- Co [P63/mmc], step along [-12-10] on the (10-10) surface, unreconstructed, terrace ending in a close pair of planes, one layer high, from the vicinal (30-31) surface with terraces 11.9 Å wide, lowest-energy edge termination in PBEsol, whose least coordinated atom is Co with 8 neighbours: DFT-PBEsol lowering of the step energy by relaxation (per period) 10 meV, number of missing neighbours per period (within 2.92 Å, beyond the terraces') 1, step period 2.45 Å, step height 2.13 Å